| crystal | space group | case | functional | remark | result |
|---|---|---|---|---|---|
| C20H8S2 | No. 14 | - | r2SCAN+D3(BJ) | - | electron band mass 9.23 m0 |
| Mg3NiAu2 | No. 123 | - | r2SCAN | - | incompressibility 95 GPa |
| YWO4 | No. 88 | - | r2SCAN | - | volume per atom 12.5 Å³ per atom |
| VMo2Se2Te4 | No. 156 | - | HSE06 | - | theoretical Eg 0.00 eV |
| Pt3Ni4 | No. 71 | antiferromagnetic order between adjacent (010) planes | r2SCAN | - | ρ 15.13 g/cm³; average nearest-neighbor distance 2.586 Å |
| Cu8FeCo | No. 65 | - | PBEsol | - | volume per atom 11.2 Å³ per atom |
| C6HF2N3O6 | No. 5 | 1.5 GPa | HSE06+D3 | - | lattice constant a 9.365 Å; length of lattice vector b 7.802 Å; length of lattice vector c 5.720 Å; ρ 2.001 g/cm³; average nearest-neighbor distance 1.250 Å; mean radius of the first coordination shell around the fluorine site 1.313 Å |
| PdCuSn4 | No. 123 | uniaxial strain ∥ [001]: +0.75% | HSE06 | - | theoretical Eg 0.00 eV |
| Mo2IrO6 | P-3m1 | at 5 GPa | LDA | not the ground state | density of electronic states g(E) within roughly 0.2 eV on either side of the Fermi level 0.448 states/eV per atom; spin polarization around the Fermi energy -47.25 %; largest local magnetic moment (spin contribution) 1.550 μB |
| Mg2SO4 | No. 13 | - | r2SCAN+D3(BJ) | - | formation enthalpy -1.70 eV/atom |
| Ni2Pd2Au3In2 | No. 1 | chemically ordered, P1 | r2SCAN | - | formation enthalpy -0.20 eV/atom |
| K2BaIrO4 | No. 119 | - | r2SCAN | - | magnetic moment 0.00 μB per atom |
| NaInAs | No. 12 | -0.5% (001) biaxial strain | PBEsol | - | lattice constant a 10.82 Å; length of lattice vector b 4.092 Å; length of lattice vector c 7.654 Å; ρ 4.805 g/cm³; average nearest-neighbor distance 2.800 Å; minimum first-shell coordination distance d_min of In 2.700 Å |
| Pb3MoO6 | C2/m | - | PET-OMAD-S (machine-learned potential) | without LO-TO splitting | top zone-centre optical mode 716 1/cm |
| Zn5Sc3 | No. 65 | - | PET-OMAD-S (machine-learned potential) | - | formation enthalpy -0.33 eV/atom |
| NbV3Mo2Si2 | Pmm2 | +1.5% uniaxial strain along [010], other dimensions held | r2SCAN | - | density of electronic states g(E) within roughly 0.2 eV on either side of the Fermi level 0.613 states/eV per atom; strain energy 4.023 meV/atom; uniaxial stress σ (positive in tension) 5.982 GPa |